Simulation summary

We ran one-shot HSE06 on r2SCAN+rVV10 orbitals and geometries on a freestanding ZrO2 membrane with (110) faces and 6 cation layers, derived from the tetragonal P42/nmc polymorph (indexed on a 3.6 × 3.6 × 5.2 Å cell, at +3% biaxial strain, bare, held to its symmetry) (remark: not checked against measurements; keeps its phase only while its symmetry is held; the k-mesh can miss a band edge) and found that its ionisation energy (mean of both faces) is 7.77 eV, its electron affinity (mean of both faces) is 3.28 eV and its calculated band gap (counting any surface states) is 4.49 eV.
We ran one-shot HSE06 on r2SCAN+rVV10 orbitals and geometries on an unsupported (210) nanosheet comprising 12 cationic layers of antipolar Pbca-HfO2 (indexed on a 10.0 × 5.2 × 5.0 Å cell, bare) (remark: this method missed its lab check; the k-mesh can miss a band edge) and found that its ionisation energy (from the bulk band edge, mean of both faces) is 7.16 eV.
When a vacuum-separated Hf0.5Zr0.5O2 (010) slab containing 8 cation planes and constructed from the nonpolar orthorhombic structure (space group Pbcn) (indexed on a 4.9 × 5.7 × 5.2 Å cell, Hf and Zr in alternate planes, bare) is calculated with one-shot HSE06 on r2SCAN+rVV10 orbitals and geometries (remark: not checked against measurements; the k-mesh can miss a band edge), the ionisation energy (face with the higher vacuum level) is 8.03 eV, the ionisation energy (face with the lower vacuum level) is 7.55 eV, the electron affinity (face with the higher vacuum level) is 3.08 eV, the electron affinity (face with the lower vacuum level) is 2.60 eV and the calculated band gap (counting any surface states) is 4.95 eV.